- Cu₂InAlSe₂S₂ [C2]: DFT (r2SCAN) nearest-neighbour Cu–S distance 2.28 Å, nearest-neighbour Al–S distance 2.29 Å, nearest-neighbour Al–Se distance 2.40 Å, nearest-neighbour In–S distance 2.51 Å
- Sr₇W₄O₁₉ [C2/m]: DFT (r2SCAN) nearest-neighbour W–O distance 1.83 Å, nearest-neighbour Sr–O distance 2.49 Å
- Ba₄InTaO₈ [Cmmm]: DFT (r2SCAN) nearest-neighbour Ta–O distance 1.98 Å, nearest-neighbour In–O distance 2.15 Å, nearest-neighbour Ba–O distance 2.57 Å
- Sr₂CaP₂ [Cmc2₁]: r2SCAN+rVV10 nearest-neighbour Ca–P distance 2.76 Å, nearest-neighbour Sr–P distance 3.04 Å
- Bi₂GeSe₄ [R3m]: r2SCAN+rVV10 nearest-neighbour Ge–Se distance 2.65 Å, nearest-neighbour Bi–Se distance 2.83 Å
- dysprosium oxysulfate [C2/c]: DFT (r2SCAN) nearest-neighbour S–O distance 1.47 Å, nearest-neighbour Dy–O distance 2.24 Å
- WMo₂S₆ [P3m1]: r2SCAN+rVV10 nearest-neighbour Mo–S distance 2.40 Å, nearest-neighbour W–S distance 2.41 Å
- ZnInGaSeS₃ [P1]: DFT (r2SCAN) nearest-neighbour Ga–S distance 2.28 Å, nearest-neighbour Zn–S distance 2.34 Å, nearest-neighbour Ga–Se distance 2.41 Å, nearest-neighbour In–S distance 2.48 Å
- cerium(III) oxychloride [P4/nmm]: r2SCAN+U nearest-neighbour Ce–O distance 2.37 Å, nearest-neighbour Ce–Cl distance 3.16 Å
- CuGe₂P₃ [Cc]: DFT (r2SCAN) nearest-neighbour Cu–P distance 2.25 Å, nearest-neighbour Ge–P distance 2.30 Å
- pyrochlore mercury pyroantimonate: DFT (r2SCAN) nearest-neighbour Sb–O distance 1.98 Å, nearest-neighbour Hg–O distance 2.25 Å
- BaNi₃V₂O₈(OH)₂ [R3̄m]: r2SCAN+U nearest-neighbour O–H distance 0.98 Å, nearest-neighbour V–O distance 1.66 Å, nearest-neighbour Ni–O distance 1.95 Å, nearest-neighbour Ba–O distance 2.84 Å